Ge1 Se2 Sn1 in Imma by HSE06 hybrid DFT (remark: doubtful: it includes the strain energy of another functional's geometry) => energy per atom referenced to the R-3m atomic arrangement 4.163 meV/atom
Br1 I1 Na2 in P4/mmm, ordering with P2/m symmetry, 67% of pairs unlike by WC (remark: doubtful: it includes the strain energy of another functional's geometry) => energy per atom referenced to the R-3m atomic arrangement 12.90 meV/atom
Hf3ZrS8 in C2/m by vdW-DF-cx (remark: doubtful: it includes the strain energy of another functional's geometry) => energy per atom referenced to the R-3m atomic arrangement -0.076 meV/atom
L10 PdAu by MACE-MPA-0 (machine-learned potential) => energy per atom referenced to the R-3m atomic arrangement -23.29 meV/atom